| Formula | Space group | Theory | Result |
|---|---|---|---|
| ZrNbC | Pnma | PBEsol | density 7.15 g/cm³; states at Fermi level 0.55 per eV per atom |
| SrS3 (strontium trisulfide) | Pmmn | r2SCAN | magnetic moment 0.00 μB per atom |
| TiRe2B | Cmcm | r2SCAN | volume 12.7 Å³ per atom |
| CaPb2Br6 | P-62m | HSE06 | theoretical band gap 3.28 eV |